DFT results

r2SCAN on HSE06 geometries run on 4H-SiC (P63mc), Si on C's site next to vanadium (V, which isn't a vacancy) on Si's site, 4H polytype, charge 0, spin 1/2, on the quasi-cubic site of C and the quasi-cubic site of Si, about C1 symmetry, nucleus: Si with 3 C at 1.88 to 1.89 Å and 1 Si at 2.19 Å, 3.77 Å from the atom with the most spin finished: N↑ − N↓ in the atom's Voronoi cell = 0.011 electrons
DFT-HSE06 run on m-hafnia, La–Nb complex (La_{Hf}–Nb_{Hf}), charge -1, spin 1/2, about C1 symmetry, nucleus: Hf with 7 O at 2.05 to 2.23 Å, 3.38 Å from the atom with the most spin finished: N↑ − N↓ in the atom's Voronoi cell = 0.005 electrons, Nd↑ − Nd↓ in the atom's PAW sphere = 0.005 electrons